DFT results

Co2RhNiAgAl5 in #38 | GGA-PBEsol (remark: doubtful: the cell and its end members may not have kept one structure) | energy of mixing from Co2RhNi2Al5 and Co2RhAg2Al5 in the Amm2 structure: 7.923 meV/atom